YHBrI [P63mc]
functional: PET-OMat-S+D3(BJ) (machine-learned potential)
bulk modulus K: 31 GPa

Ti2Sn3Se10 [P-1], Al-for-Sn substitution (AlSn) (site 2 of 2), substitution level 1/6
functional: PET-OMat-S (machine-learned potential)
remark: doubtful: it includes the strain energy of another functional's geometry
energy of substitution: -0.8 eV

SnSi2Ge3 [Cc], neutral Sn self-interstitial (Sn_i), 36 atoms per supercell
functional: r²SCAN
largest displacement of a host atom: 2.502 angstrom

RbMnCl2Br [I4/mcm], neutral Rb-site vacancy (VRb), 40 atoms per supercell
functional: r2SCAN+rVV10
remark: doubtful: the moment doesn't fit the electron count, so bands are partly filled on this k-mesh
total spin magnetic moment of the cell: 0.821 μB
max. atomic spin moment ms: 4.480 μB

Sc3P [Pnma], neutral P-site vacancy (VP), 32-atom cell, Sc-rich growth conditions
functional: PBEsol
formation enthalpy: 0.9 eV

ZrS2Br2, Sb-for-S substitution (SbS) (site 1 of 2) in a sheet, x_Sb = 25%
functional: r2SCAN+rVV10
remark: doubtful
valence band maximum below the vacuum level: 5.7 eV

Mg4Sn3 [Immm]
functional: r²SCAN
calculated energy band gap: 0.0 eV

SrRh2 [P63/mmc], Ag-for-Rh substitution (AgRh) (site 1 of 2), x_Ag = 12.5%
functional: SCAN+rVV10
electronic density of states near the Fermi level (within about 0.4 eV): 0.931 states/eV per atom